{"formula": "W_3 on bare β-Mo2N-type tetragonal W2N(001)", "case": "lowest flat-lying form", "xc": "DFT (PBEsol)", "remark": "the surface is metastable, as it has a lower form", "closest W···W contact within the cluster [Å]": 2.56, "minimum distance to surface N atoms [Å]": 1.97, "cluster net charge from Bader analysis [e]": 0.05, "Hirshfeld-partitioned net spin moment on the supported cluster [Bohr magnetons]": 0.5, "cluster/support interaction energy with the isolated cluster kept at its adsorbed geometry (positive for attraction) [eV]": 14.79}
{"formula": "OH/H-terminated Si(100)-(2×1) (one of each per dimer, all OH on the same side of the dimer row)", "case": "reaction O-H* + SiMe3(NMe2) → O-SiMe3* + HNMe2 (SiMe3(NMe2) = (dimethylamino)trimethylsilane), 1.18 nm² cell", "xc": "r²SCAN+rVV10", "remark": "this method missed its lab check on barriers", "surface reaction barrier starting from the adsorbed state [eV]": 0.54, "ETS relative to the separated reactants [eV]": -0.28}
{"formula": "hydroxylated α-Al2O3(0001), with 15.3 bridging OH per nm²", "case": "ordered monolayer of the silanetriol C18H40O3Si (O-H* + R-Si(OH)3 → O-Si(OH)2R* + H2O, R = octadecyl), 5.11 molecules per nm², 1 per cell", "xc": "rev-vdW-DF2", "remark": "the silanes aren't cross-linked", "number of gauche defects in the tails [per cell]": 0, "average number of bonds to the surface [per molecule]": 1, "adsorbate silicon to surface oxygen bond length [Å]": 1.66}
{"formula": "4H-SiC", "case": "In_{Si}, 4H polytype, hexagonal (h) Si site, charge -1, no free-carrier scattering, 1e20 defects/cm³", "xc": "PBEsol (partly with r²SCAN force constants) + T-matrix and Boltzmann transport", "remark": "the same calculation in r2SCAN missed its lab check on dopants that give free carriers; the defect's scattering is probably a little low; from a small supercell, whose images affect the defect strongly", "lattice thermal conductivity perpendicular to the c axis at room temperature [W/(m K)]": 164, "c-axis lattice thermal conductivity κL at room temperature [W/(m K)]": 144}
{"formula": "Σ13 (320)[001] symmetric tilt grain boundary in β-Sn", "xc": "r2SCAN meta-GGA", "remark": "r2SCAN puts another bulk phase lower; may depend on the cell's size", "shortest Sn-Sn distance [Å]": 2.97}
{"formula": "a Ga vacancy with added 3 H near the interface of amorphous SiO2 on amorphous InGaZnO4 (model 2)", "case": "2.4 Å into the amorphous InGaZnO4 from interface 1", "xc": "HISS", "remark": "one site in one model; the defect moves or rebonds away from this site; includes a wider rearrangement of the stack; not checked against measurements", "binding energy of 3 H relative to free atoms (positive = bound), in charge state 0 before and after [eV]": 13.51, "total energy gain from adding 3 free H atoms, with the Fermi level at the bottom of the conduction band of amorphous InGaZnO4 [eV]": 9.89}
{"formula": "vacancy-compensated Nd-doped HfO2 (monoclinic, P21/c) with 6.25% Nd on cation sites and 1.56% vacancies on O sites", "case": "clamped to the polar phase's (001) plane at -2% biaxial strain, in its own lowest orientation, one quasi-random Hf30Nd2O63 cell", "xc": "r2SCAN meta-GGA", "remark": "not checked against measurements", "⟨ε^S⟩, static relative permittivity": 17.4, "out-of-plane static permittivity at fixed strain, long axis along the film normal and twofold axis in plane": 15.2, "average ion-clamped dielectric constant ε∞": 4.57, "minimum principal static dielectric constant (clamped, constant strain)": 14.9, "middle principal static relative permittivity at fixed strain": 18.2, "highest principal static k value at fixed strain": 19.1}
{"formula": "the reaction Cu(hfac)* + O* → Cu* + CF3C(O)2CHC(CF3)O* on Cu(111)", "case": "hfac: hexafluoroacetylacetonate", "xc": "harmonic transition-state theory on rev-vdW-DF2", "remark": "this method missed its lab check on barriers; the saddle is only one stage's, and another may be higher; DFT didn't follow the whole path", "common logarithm of the rate constant of the forward reaction in s⁻¹ per site, at 200 °C and unit coverages": 5.5, "common logarithm of the rate constant of the forward reaction in s⁻¹ per site, at 300 °C and unit coverages": 6.5, "common logarithm of the rate constant of the forward reaction in s⁻¹ per site, at 400 °C and unit coverages": 7.3, "log10 kb (s⁻¹ per site, unit coverages) at 300 °C": 11.9}
{"formula": "the gas-phase reaction YCp2(SH) → YCp2 + SH", "xc": "a collision-limit estimate on ωB97M(2)//PBE0-D3(BJ)", "remark": "not checked against measurements", "log10 of the upper-bound first-order rate constant (s⁻¹) in the high-pressure limit at 200 °C": -28.0, "log10 of the upper-bound first-order rate constant (s⁻¹) in the high-pressure limit at 300 °C": -20.1, "log10 of the upper-bound first-order rate constant (s⁻¹) in the high-pressure limit at 400 °C": -14.5}
{"formula": "clean Ge(100)-p(2×2) with buckled dimers", "case": "etch step NF3(g) → F (on 1 Ge) + NF2 (on 1 Ge) (NF3 breaking its N-F bond), 1.28 nm² cell", "xc": "r²SCAN+rVV10", "change in zero-point energy from the adsorbed state to the transition state [eV]": -0.04, "zero-point energy correction to the transition-state energy, relative to the separated reactants [eV]": -0.02, "change in zero-point energy on adsorption, before reaction [eV]": 0.02, "ΔE_ZPE for the reaction, from isolated reactants to product [eV]": -0.01}
{"formula": "the gas-phase dissociation SnCl4(NCMe)⁺ → SnCl4 + MeCN⁺", "case": "NCMe: acetonitrile", "xc": "ωB97M-V//ωB97X-D3(BJ)", "remark": "not checked against measurements", "dissociation energy at 0 K [eV]": 2.38}
{"formula": "gas-phase reaction BiEt3 → BiEt2 + Et", "xc": "ωB97M-V//PBE0-D3(BJ)", "remark": "not checked against measurements", "ΔH_diss(298 K) of the bond [kJ mol⁻¹]": 198.0, "reaction Gibbs energy, ΔrG, at T = 298 K and p = 1 bar [kJ mol⁻¹]": 140, "reaction Gibbs energy, ΔrG, at T = 500 K and p = 1 bar [kJ mol⁻¹]": 99, "reaction Gibbs energy, ΔrG, at T = 700 K and p = 1 bar [kJ mol⁻¹]": 59}
{"formula": "silyl-transfer reaction ZrF4 + Si2H6 → Zr(SiH3)F3 + SiH3F in the gas phase", "xc": "ωB97X-D3(BJ)", "first reactant's reacting Zr–F bond length [Å]": 1.90, "Mayer bond order of the reacting Zr-F bond in the first reactant": 0.92, "Hirshfeld charge q_Zr in reactant 1 [e]": 1.06, "length of the reacting Si–Si bond in the second reactant [Å]": 2.33, "bond order (Mayer) of the second reactant's Si-Si bond involved in the reaction": 0.95, "Hirshfeld charge of the reacting Si atom in the second reactant [e]": 0.2}
{"formula": "dissociation of C2H4* into CH2CH* and H* on the Si-terminated TiSi(210) surface (lattice parameters b < c < a)", "xc": "rev-vdW-DF2", "C-H bond length in the transition state (breaking bond) [Å]": 1.48, "transition-state imaginary-mode wavenumber with immobile slab atoms, sign dropped [cm-1]": 791, "transition-state net Bader charge of the adsorbate [e]": -1.17, "zero-point energy correction to the forward activation energy [eV]": -0.10}
{"formula": "amorphous SiO2 with a surface OH density of 4.1 nm⁻²", "case": "Si atom (in C3H8ClOSi; bonded to O, C and Cl, and to O of the surface) of the adsorbed product of the step O-Si(nPr)Cl2* + H2O → O-Si(nPr)Cl(OH)* + HCl (earlier: Si(nPr)Cl3 binds at O-H and loses Cl as HCl), coverage 0.69 per nm²", "xc": "PBEsol ΔSCF on r²SCAN+rVV10 geometries", "remark": "not checked against measurements; one small patch, and a learned potential made the glass; the surface is metastable, as it has a lower form; the product may have lower forms", "core-level Si 2p3/2 binding-energy shift (relative to Si bonded to C and 3 Cl in gaseous Si(nPr)Cl3) [eV]": -0.86}
{"formula": "Mo3Al", "sg": "Pm-3n", "case": "0.2 at.% excess Al", "xc": "PBEsol + transition-state theory with r²SCAN vibrations", "remark": "the same calculation in r2SCAN missed its lab check on diffusion in compounds; a lower path may exist", "-d ln D/d(1/kBT) at 300 °C, D being the net-transport (not tracer) diffusivity of Al [eV]": 5.52, "log₁₀ of the Al diffusivity for net mass transport (not the tracer diffusivity) in cm²/s at 100 °C": -76.9, "log₁₀ of the Al diffusivity for net mass transport (not the tracer diffusivity) in cm²/s at 300 °C": -50.9, "log₁₀ of the Al diffusivity for net mass transport (not the tracer diffusivity) in cm²/s at 400 °C": -43.7}